First-principles data

Si$_2$H$_6$* ⟶ SiH$_3$SiH$_2$* + H* on a 3.4 nm⁻² EtCp-precovered, Si-terminated CoSi$_2$(111) surface, 1.49 nm² cell | rev-vdW-DF2 (remark: this method missed its lab check on clean surfaces' barriers; the layer has a lower arrangement that the search missed; the barrier may be too high, as the path starts above the reactants' lowest state; a lower path may have been missed) | activation energy from the adsorbed reactant 2.21 eV | apparent activation energy relative to the gas-phase reactant 1.85 eV
surface reaction CH$_3$CH$_2$I_ads → CH$_2$CH$_2$I_ads + H_ads on Mo(110) with 10.7 × 10¹⁴ cm⁻² of preadsorbed O, 1.12 nm² cell | r2SCAN+rVV10//rev-vdW-DF2 (remark: the same calculation in rev-vdW-DF2 missed its lab check on clean surfaces' barriers; the layer has a lower arrangement that the search missed; the barrier may be too high, as the path starts above the reactants' lowest state; the layer rearranges into a higher form than its reference, and a lower one may exist; further bonds break past the saddle) | activation energy from the adsorbed reactant 1.18 eV
reaction Ir(CH2CHCHCH2)(Cp)* → Ir(cyclo[CCHCHCHCH])(CH2CHCHCH2)* + H* on Ir(211) precovered with 7.7 O per nm², 1.82 nm² cell | r2SCAN+rVV10//rev-vdW-DF2 (remark: the same calculation in rev-vdW-DF2 missed its lab check on clean surfaces' barriers) | activation energy from the adsorbed reactant 1.20 eV | apparent activation energy relative to the gas-phase reactant -1.84 eV | ΔE$_{TS}$ relative to the clean surface (gas-phase reference for both) 2.97 eV
the reaction CH3CH(CH3)NCHCH3* → CH3CH(CH3)NCCH3* + H* on Al/Cu-terminated θ-CuAl2(101) | rev-vdW-DF2 (remark: this method missed its lab check) | activation energy from the adsorbed reactant 0.83 eV | apparent activation energy relative to the gas-phase reactant -0.46 eV
(CH₃)₂NNH₂* dissociation to CH₃N(CH₂)NH₂* and H* on Rh(111) with 1.9 preadsorbed methylcyclopentadienyl groups per nm², surface cell area 1.57 nm² | optB88-vdW//rev-vdW-DF2 (remark: the same calculation in rev-vdW-DF2 missed its lab check on clean surfaces' barriers) | activation energy from the adsorbed reactant 0.82 eV
Cl loss from WO$_2$Cl$_2$* to give WO$_2$Cl* and Cl* on the Si-terminated (112) facet of tetragonal-phase WSi$_2$ already carrying 5.6 I adatoms per nm², 1.24 nm² cell | RPBE//rev-vdW-DF2 (remark: the surface itself rearranges; the layer rearranges into a lower form than its reference; an adsorbed state may be short-lived; the saddle has no imaginary mode on a rigid slab; counts from the reactant's rearranged layer; the top may be too high, as its layer is in a higher form than the reactant's; may include a further rebuilding of the surface; the reactant is unbound in this method, so this means little) | activation energy from the adsorbed reactant 0.53 eV
reaction acac* → CH$_3$CCHC(CH$_3$)O* + O* on Al-terminated NiAl(100), acac: acetylacetonate | r2SCAN+rVV10//rev-vdW-DF2 (remark: the same calculation in rev-vdW-DF2 missed its lab check) | activation energy from the adsorbed reactant 0.26 eV
surface reaction ScI$_2$(ads) → ScI(ads) + I(ads) on ScSi(010) with mixed Sc/Si termination (c < a < b) | RPBE//rev-vdW-DF2 | activation energy from the adsorbed reactant 0.92 eV
the reaction SiHCl3* → SiCl3* + H* on Si-terminated tetragonal MoSi2(112) precovered with 16.9 Si per nm², 1.24 nm² cell | rev-vdW-DF2 (remark: this method missed its lab check on clean surfaces' barriers; the surface itself rearranges; the layer rearranges into a lower form than its reference; the layer has a lower arrangement that the search missed; counts from the reactant's rearranged layer) | activation energy from the adsorbed reactant 0.36 eV
reaction Ru(CH3)Cp(CO)2* → Ru(CH3)(CO)2* + (Cp)* on Ru(0001) precovered with 1.9 (Cp) per nm², 1.59 nm² cell | RPBE//rev-vdW-DF2 (remark: only an estimate, as no saddle converged; the reactant is unbound in this method, so this means little) | activation energy from the adsorbed reactant 1.07 eV
reaction Al(CH3)3* → Al(CH3)2* + CH3* on Al-terminated γ-TiAl(110) precovered with 4.4 N(CH3)2 per nm², 1.37 nm² cell | RPBE//rev-vdW-DF2 (remark: an adsorbed state may be short-lived; it may split as it lands; the saddle has no imaginary mode on a rigid slab; the layer rearranges into a higher form than its reference, and a lower one may exist; the reactant is unbound in this method, so this means little) | activation energy from the adsorbed reactant 2.57 eV
decomposition of adsorbed SiHOCH(CH$_3$)$_2$ to adsorbed CH$_3$CH(CH$_3$)O and adsorbed SiH on Si/Ti-terminated Ti$_5$Si$_3$(0001) | rev-vdW-DF2 (remark: this method missed its lab check; the program warned about an electronic state; the barrier may be too low, as DFT didn't follow the whole path) | activation energy from the adsorbed reactant 0.36 eV
H$_2$* → 2 H* on Al-terminated RuAl(100) at 5.6 Cl nm⁻² precoverage, 1.07 nm² cell | rev-vdW-DF2 (remark: this method missed its lab check on clean surfaces' barriers; the search may have missed a lower arrangement of the layer) | activation energy from the adsorbed reactant 1.02 eV | E$_a$ of the reverse step, with the products adsorbed apart as the reference 1.51 eV | apparent activation energy relative to the gas-phase reactant 0.83 eV | ΔE$_{TS}$ relative to the clean surface (gas-phase reference for both) 0.02 eV
SiH$_3$CH$_3$* dissociation to SiH$_2$CH$_3$* and H* on the Ni/Si-terminated NiSi(111) surface at a preadsorbed PF$_3$ coverage of 2.6 nm⁻², 1.16 nm² cell | optB88-vdW//rev-vdW-DF2 (remark: the same calculation in rev-vdW-DF2 missed its lab check on clean surfaces' barriers) | activation energy from the adsorbed reactant 0.66 eV | apparent activation energy relative to the gas-phase reactant 0.19 eV | ΔE$_{TS}$ relative to the clean surface (gas-phase reference for both) 0.32 eV
reaction Al(CH₃)Cl₂* → AlCl₂* + CH₃* on Al/Cu-terminated η2-CuAl(001) (axes b < c < a) | RPBE//rev-vdW-DF2 | activation energy from the adsorbed reactant 0.69 eV | apparent activation energy relative to the gas-phase reactant -0.56 eV
OC(O)CC(O)O(ads) → CC(O)O(ads) + CO$_2$(ads) on Pt(111) | r2SCAN+rVV10//rev-vdW-DF2 (remark: the same calculation in rev-vdW-DF2 missed its lab check) | activation energy from the adsorbed reactant 0.77 eV
reaction H2* → 2 H* on Si-terminated PtSi(011) (axes b < a < c) precovered with 12.7 Pt per nm², 1.58 nm² cell | rev-vdW-DF2 (remark: this method missed its lab check on clean surfaces' barriers; the surface itself rearranges; the layer rearranges into a lower form than its reference; it may split as it lands; the layer has a lower arrangement that the search missed; counts from the reactant's rearranged layer; the layer is metastable) | activation energy from the adsorbed reactant 0.02 eV
reaction CCHCHCHCHC* → 2 CHCHC* on Si/Ti-terminated C54-TiSi2(131) (axes a < b < c) | rev-vdW-DF2 (remark: this method missed its lab check) | activation energy from the adsorbed reactant 1.14 eV
CHOH_ads → HCO_ads + H_ads on aluminum-terminated Ni$_2$Al$_3$(10$\bar{1}$1) | rev-vdW-DF2 (remark: this method missed its lab check) | activation energy from the adsorbed reactant 0.65 eV
reaction SiH3CH3* → SiH2CH3* + H* on Si-terminated MnP-type RhSi(011) (axes b < a < c) precovered with 8.8 CH3 per nm², 1.58 nm² cell | rev-vdW-DF2 (remark: this method missed its lab check on clean surfaces' barriers; the layer rearranges into a lower form than its reference; the layer has a lower arrangement that the search missed; the barrier may be too high, as the path starts above the reactants' lowest state; counts from the reactant's rearranged layer; the top may be too high, as its layer is in a higher form than the reactant's; the search may have missed a lower arrangement of the layer) | activation energy from the adsorbed reactant 1.22 eV
the reaction Co(iPr-amd)2* → Co(iPr-amd)* + iPr-amd* on Co/Si-terminated CoSi(100) precovered with 1.9 N(CH3)2 per nm², 1.56 nm² cell, iPr-amd: N,N'-diisopropylacetamidinate | rev-vdW-DF2 (remark: this method missed its lab check on clean surfaces' barriers; close to its periodic image, so may depend on the cell's size; the barrier may be far too high, as the path may not begin at the reactant's lowest pose; the surface itself rearranges; the layer rearranges into a higher form than its reference, and a lower one may exist; only an estimate, as no saddle converged) | activation energy from the adsorbed reactant 2.30 eV
scission of Al(CH$_3$O)(CH$_3$)* into Al(CH$_3$)* and CH$_3$O* on Al-terminated ZrAl$_3$ (110) in the D0₂₃ (ZrAl3-type) structure | rev-vdW-DF2 (remark: this method missed its lab check) | activation energy from the adsorbed reactant 0.58 eV
elementary step Ta(NH$_2$)(HI)I$_4$(ad) → Ta(NH$_2$)I$_4$(ad) + HI(ad) on ε-TaN(10$\bar{1}$1) terminated by N atoms | RPBE//rev-vdW-DF2 (remark: further bonds break past the saddle) | activation energy from the adsorbed reactant 0.23 eV
surface Al(CH$_3$)$_2$Cl splitting into Al(CH$_3$)Cl and CH$_3$, all adsorbed, on Al/Co-terminated CoAl(110) precovered with 3.3 CH$_2$CHCH$_2$ per nm², 0.91 nm² cell | optB88-vdW//rev-vdW-DF2 (remark: the same calculation in rev-vdW-DF2 missed its lab check on clean surfaces' barriers; the barrier may be too high, as the path starts above the reactants' lowest state; the saddle has no imaginary mode on a rigid slab) | activation energy from the adsorbed reactant 0.70 eV | apparent activation energy relative to the gas-phase reactant -0.76 eV | ΔE$_{TS}$ relative to the clean surface (gas-phase reference for both) 0.52 eV